{"formula": "Sc-substituted wurtzite AlN (45.8% cation-site substitution)", "case": "unstressed, disorder represented by a single Al₂₆Sc₂₂N₄₈ quasirandom cell", "xc": "r²SCAN+rVV10", "remark": "this method missed its lab check", "ε∞ perpendicular to c": 5.25, "high-frequency relative permittivity ε∞ along c": 5.54}
{"formula": "wurtzite ZnO with Mg on 58.3% of the cation sites", "case": "stress-free, one quasi-random Mg28Zn20O48 cell", "xc": "DFT (PBEsol)", "remark": "the same calculation in r2SCAN+rVV10 missed its lab check", "ε∞ perpendicular to c": 3.61, "high-frequency relative permittivity ε∞ along c": 3.70}
{"formula": "wurtzite AlN with Mg on 6.25% of the cation sites and Mo on 2.08% of the cation sites", "case": "stress-free, one quasi-random Al44Mg3MoN48 cell", "xc": "DFT (r2SCAN)", "remark": "the same calculation in r2SCAN+rVV10 missed its lab check", "ε∞ perpendicular to c": 4.41, "high-frequency relative permittivity ε∞ along c": 4.70}
{"formula": "wurtzite GaN co-doped with Mg (8.33% of cation sites) and Hf (8.33% of cation sites)", "case": "(0001) thin film under +2% biaxial strain, one quasirandom Ga₄₀Mg₄Hf₄N₄₈ supercell", "xc": "r²SCAN+rVV10", "remark": "this method missed its lab check", "ε∞ perpendicular to c": 5.64, "high-frequency relative permittivity ε∞ along c": 5.73}
{"formula": "Y-substituted wurtzite Ga₀.₇₅Sc₀.₂₅N (12.5% cation-site substitution)", "case": "unstressed, disorder represented by a single Ga₃₀Sc₁₂Y₆N₄₈ quasirandom cell", "xc": "DFT (r2SCAN)", "remark": "the same calculation in r2SCAN+rVV10 missed its lab check", "ε∞ perpendicular to c": 5.86, "high-frequency relative permittivity ε∞ along c": 6.03}
{"formula": "wurtzite GaN co-doped with Sr (4.17% of cation sites) and Hf (4.17% of cation sites)", "case": "unstressed, disorder represented by a single Ga₄₄Sr₂Hf₂N₄₈ quasirandom cell", "xc": "r²SCAN+rVV10", "remark": "this method missed its lab check", "ε∞ perpendicular to c": 5.57, "high-frequency relative permittivity ε∞ along c": 5.75}
{"formula": "Gd-substituted wurtzite GaN (8.33% cation-site substitution)", "case": "(0001) thin film under -1% biaxial strain, one quasirandom Ga₄₄Gd₄N₄₈ supercell", "xc": "r²SCAN+rVV10", "remark": "this method missed its lab check", "ε∞ perpendicular to c": 5.59, "high-frequency relative permittivity ε∞ along c": 5.80}
{"formula": "In-substituted wurtzite AlN (33.3% cation-site substitution)", "case": "(0001) thin film under +2% biaxial strain, one quasirandom Al₃₂In₁₆N₄₈ supercell", "xc": "DFT (r2SCAN)", "remark": "the same calculation in r2SCAN+rVV10 missed its lab check", "ε∞ perpendicular to c": 5.10, "high-frequency relative permittivity ε∞ along c": 5.26}
{"formula": "wurtzite-type Zn₀.₆₇Mg₀.₃₃O containing Zr at 2.08% of cation sites and charge-balancing cation vacancies at 2.08% of cation sites", "case": "unstressed, disorder represented by a single Zn₃₀Mg₁₆ZrO₄₈ quasirandom cell", "xc": "hybrid DFT (HSE06)", "remark": "the same calculation in r2SCAN+rVV10 missed its lab check", "ε∞ perpendicular to c": 3.32, "high-frequency relative permittivity ε∞ along c": 3.38}
{"formula": "In-substituted wurtzite GaN (8.33% cation-site substitution)", "case": "(0001) thin film under 0% biaxial strain, one quasirandom Ga₄₄In₄N₄₈ supercell", "xc": "DFT (r2SCAN)", "remark": "the same calculation in r2SCAN+rVV10 missed its lab check", "ε∞ perpendicular to c": 5.54, "high-frequency relative permittivity ε∞ along c": 5.71}
{"formula": "wurtzite GaN co-doped with Be (12.5% of cation sites) and Sn (12.5% of cation sites)", "case": "unstressed, disorder represented by a single Ga₃₆Be₆Sn₆N₄₈ quasirandom cell", "xc": "DFT (PBEsol)", "remark": "the same calculation in r2SCAN+rVV10 missed its lab check", "ε∞ perpendicular to c": 6.25, "high-frequency relative permittivity ε∞ along c": 6.53}
{"formula": "wurtzite-type Al₀.₇₅Sc₀.₂₅N containing Hf at 6.25% of cation sites and charge-balancing cation vacancies at 2.08% of cation sites", "case": "(0001) thin film under +1% biaxial strain, one quasirandom Al₃₂Sc₁₂Hf₃N₄₈ supercell", "xc": "DFT (r2SCAN)", "remark": "the same calculation in r2SCAN+rVV10 missed its lab check", "ε∞ perpendicular to c": 4.98, "high-frequency relative permittivity ε∞ along c": 5.29}